DFT results

r2SCAN gives Al2Cu3Sc (P6_3/mmc) a 400–700 nm absorption cross section per volume of a sphere in water in the small-particle limit of 16 μm²/μm³ and a 700–1350 nm absorption cross section per volume of a sphere in water in the small-particle limit of 4.8 μm²/μm³.
r2SCAN gives CrMo2W (P4mm) a 400–700 nm absorption cross section per volume of a sphere in water in the small-particle limit of 9.0 μm²/μm³ and a 700–1350 nm absorption cross section per volume of a sphere in water in the small-particle limit of 4.0 μm²/μm³.
r2SCAN predicts that SnRhY2 (P4/mmm) has a 400–700 nm absorption cross section per volume of a sphere in water in the small-particle limit of 16 μm²/μm³ and a 700–1350 nm absorption cross section per volume of a sphere in water in the small-particle limit of 5.1 μm²/μm³.
r2SCAN predicts that SrRh6Ge4 (P-6m2) has a 400–700 nm absorption cross section per volume of a sphere in water in the small-particle limit of 15 μm²/μm³ and a 700–1350 nm absorption cross section per volume of a sphere in water in the small-particle limit of 4.6 μm²/μm³.